| formula | symmetry | functional | result |
|---|---|---|---|
| In2PBi | #122 | DFT (PBEsol) | Voigt–Reuss–Hill shear modulus 21.96 GPa; polycrystalline Young's modulus (Hill) 57.21 GPa; elastic stiffness coefficient c11 68.08 GPa; elastic stiffness coefficient c12 37.95 GPa; elastic stiffness coefficient c13 39.16 GPa; elastic stiffness coefficient c33 65.73 GPa |
| LaAsS2 | #8 | r2SCAN meta-GGA | Voigt–Reuss–Hill shear modulus 12.54 GPa; polycrystalline Young's modulus (Hill) 32.06 GPa; ν (Hill average) 0.279; longitudinal sound velocity v_l (polycrystalline) 3.316 km/s; transverse acoustic velocity v_T in polycrystalline form 1.836 km/s |
| AgCuY2Se4 | #8 | MACE-MPA-0 (machine-learned potential) | Voigt–Reuss–Hill shear modulus 19.35 GPa; polycrystalline Young's modulus (Hill) 50.05 GPa; ω_max(Γ) of the simulation cell 198.1 cm⁻¹; mixing energy relative to YCuSe2 and YAgSe2 in the C2/m structure 22.39 meV/atom; ν (Hill average) 0.293; longitudinal sound velocity v_l (polycrystalline) 3.481 km/s |
| Cd4ZnS2Te3 | #160 | MACE-MPA-0 (machine-learned potential) | Voigt–Reuss–Hill shear modulus 14.74 GPa; polycrystalline Young's modulus (Hill) 39.45 GPa; elastic stiffness coefficient c11 63.53 GPa; elastic stiffness coefficient c12 29.52 GPa; elastic stiffness coefficient c13 26.13 GPa; elastic stiffness coefficient c33 76.55 GPa |
| In5N4Sb | #82 | DFT (PBEsol) | Voigt–Reuss–Hill shear modulus 38.40 GPa; polycrystalline Young's modulus (Hill) 102.5 GPa; elastic stiffness coefficient c11 141.9 GPa; elastic stiffness coefficient c12 74.70 GPa; elastic stiffness coefficient c13 87.52 GPa; elastic stiffness coefficient c33 145.6 GPa |
| HgCd3STe3 | #6 | PET-OMat-S (machine-learned potential) | Voigt–Reuss–Hill shear modulus 13.53 GPa; polycrystalline Young's modulus (Hill) 36.19 GPa; ν (Hill average) 0.337; longitudinal sound velocity v_l (polycrystalline) 3.068 km/s; transverse acoustic velocity v_T in polycrystalline form 1.520 km/s; θ_D^el 157.1 K |
| As4O5 | P21/m | rVV10 | Voigt–Reuss–Hill shear modulus 5.79 GPa; polycrystalline Young's modulus (Hill) 15.48 GPa; ν (Hill average) 0.337 |
| La6N2Se3S | #5 | PET-OMat-S (machine-learned potential) | Voigt–Reuss–Hill shear modulus 41.87 GPa; polycrystalline Young's modulus (Hill) 106.5 GPa; ν (Hill average) 0.272; longitudinal sound velocity v_l (polycrystalline) 4.579 km/s; transverse acoustic velocity v_T in polycrystalline form 2.562 km/s; θ_D^el 292.2 K |
| CuCaC2 | #38 | MACE-MPA-0 (machine-learned potential) | Voigt–Reuss–Hill shear modulus 47.67 GPa; polycrystalline Young's modulus (Hill) 118.7 GPa; ν (Hill average) 0.245; longitudinal sound velocity v_l (polycrystalline) 5.968 km/s; transverse acoustic velocity v_T in polycrystalline form 3.469 km/s; θ_D^el 482.7 K |
| Ga3Co3Mn3NbTa2 | #44 | r2SCAN meta-GGA | Voigt–Reuss–Hill shear modulus 128.4 GPa; polycrystalline Young's modulus (Hill) 324.7 GPa; ω_max(Γ) of the simulation cell 297.7 cm⁻¹; mixing energy relative to TaMnCoGa and NbMnCoGa in the F-43m structure -0.131 meV/atom; ν (Hill average) 0.264; longitudinal sound velocity v_l (polycrystalline) 6.076 km/s |
| AgSrO2 | #65 | MACE-MPA-0 (machine-learned potential) | Voigt–Reuss–Hill shear modulus 37.49 GPa; polycrystalline Young's modulus (Hill) 97.06 GPa; ν (Hill average) 0.294; longitudinal sound velocity v_l (polycrystalline) 4.667 km/s; transverse acoustic velocity v_T in polycrystalline form 2.519 km/s; θ_D^el 332.3 K |
| AgMgSr | #129 | PET-OMAD-S (machine-learned potential) | Voigt–Reuss–Hill shear modulus 14.21 GPa; polycrystalline Young's modulus (Hill) 36.79 GPa; elastic stiffness coefficient c11 44.23 GPa; elastic stiffness coefficient c12 23.79 GPa; elastic stiffness coefficient c13 21.98 GPa; elastic stiffness coefficient c33 44.79 GPa |
| SnMnIn | #129 | PET-OMat-S (machine-learned potential) | Voigt–Reuss–Hill shear modulus 30.45 GPa; polycrystalline Young's modulus (Hill) 77.10 GPa; elastic stiffness coefficient c11 80.76 GPa; elastic stiffness coefficient c12 41.19 GPa; elastic stiffness coefficient c13 27.89 GPa; elastic stiffness coefficient c33 148.6 GPa |
| FeY2KO6 | #148 | r2SCAN meta-GGA | Voigt–Reuss–Hill shear modulus 42.53 GPa; polycrystalline Young's modulus (Hill) 106.5 GPa; elastic stiffness coefficient c11 180.1 GPa; elastic stiffness coefficient c12 68.84 GPa; elastic stiffness coefficient c13 10.77 GPa; elastic stiffness coefficient c33 129.8 GPa |
| WMoSi2C4 | P3m1 | PET-OMat-S (machine-learned potential) | Voigt–Reuss–Hill shear modulus 55.87 GPa; polycrystalline Young's modulus (Hill) 154.2 GPa; elastic stiffness coefficient c11 334.7 GPa; elastic stiffness coefficient c12 118.6 GPa; elastic stiffness coefficient c13 147.0 GPa; elastic stiffness coefficient c33 459.3 GPa |
| AlTa | #194 | PET-OMAD-S (machine-learned potential) | Voigt–Reuss–Hill shear modulus 82.37 GPa; polycrystalline Young's modulus (Hill) 210.3 GPa; elastic stiffness coefficient c11 245.9 GPa; elastic stiffness coefficient c12 134.5 GPa; elastic stiffness coefficient c13 86.23 GPa; elastic stiffness coefficient c33 304.0 GPa |
| WTi3C4 | Amm2 | PET-OMAD-S (machine-learned potential) | Voigt–Reuss–Hill shear modulus 56.47 GPa; polycrystalline Young's modulus (Hill) 153.5 GPa; ν (Hill average) 0.359; longitudinal sound velocity v_l (polycrystalline) 6.500 km/s; transverse acoustic velocity v_T in polycrystalline form 3.047 km/s; θ_D^el 436.4 K |
| Ga4PAs2Sb | #111 | DFT (PBEsol) | Voigt–Reuss–Hill shear modulus 40.69 GPa; polycrystalline Young's modulus (Hill) 101.6 GPa; elastic stiffness coefficient c11 106.5 GPa; elastic stiffness coefficient c12 47.82 GPa; elastic stiffness coefficient c13 48.04 GPa; elastic stiffness coefficient c33 106.0 GPa |
| AlInPt2Mg4 | #187 | PET-OMAD-S (machine-learned potential) | Voigt–Reuss–Hill shear modulus 39.24 GPa; polycrystalline Young's modulus (Hill) 102.8 GPa; elastic stiffness coefficient c11 165.4 GPa; elastic stiffness coefficient c12 97.50 GPa; elastic stiffness coefficient c13 38.91 GPa; elastic stiffness coefficient c33 144.7 GPa |
| TiZrSe3S3 | #6 | PET-OMAD-S+D3(BJ) (machine-learned potential) | Voigt–Reuss–Hill shear modulus 31.77 GPa; polycrystalline Young's modulus (Hill) 78.82 GPa; ω_max(Γ) of the simulation cell 402.3 cm⁻¹; ν (Hill average) 0.240 |
| Li2SiO3 | Cc | SevenNet-l3i5 (machine-learned potential) | Voigt–Reuss–Hill shear modulus 42.94 GPa; polycrystalline Young's modulus (Hill) 106.2 GPa; ν (Hill average) 0.236; longitudinal sound velocity v_l (polycrystalline) 7.143 km/s; transverse acoustic velocity v_T in polycrystalline form 4.198 km/s; θ_D^el 638.4 K |
| K2Te5 | #12 | PET-OMAD-S (machine-learned potential) | Voigt–Reuss–Hill shear modulus 8.88 GPa; polycrystalline Young's modulus (Hill) 23.13 GPa; ν (Hill average) 0.302; longitudinal sound velocity v_l (polycrystalline) 2.564 km/s; transverse acoustic velocity v_T in polycrystalline form 1.366 km/s; θ_D^el 138.0 K |
| Pt4VMnZr2 | #65 | PET-OMat-S (machine-learned potential) | Voigt–Reuss–Hill shear modulus 72.61 GPa; polycrystalline Young's modulus (Hill) 185.0 GPa; ν (Hill average) 0.274; longitudinal sound velocity v_l (polycrystalline) 4.124 km/s; transverse acoustic velocity v_T in polycrystalline form 2.301 km/s; θ_D^el 301.6 K |
| CdZn2SeTe2 | P3m1 | DFT (PBEsol) | Voigt–Reuss–Hill shear modulus 19.75 GPa; polycrystalline Young's modulus (Hill) 52.34 GPa; elastic stiffness coefficient c11 78.06 GPa; elastic stiffness coefficient c12 34.60 GPa; elastic stiffness coefficient c13 33.02 GPa; elastic stiffness coefficient c33 91.93 GPa |